{"compound": "Ni3In2Bi2", "space_group": "C2/m, #12", "system": "+4.5% biaxial strain in the (100) plane", "method": "AM05", "density of states within about 0.2 eV of the Fermi level [states/eV per atom]": 0.594}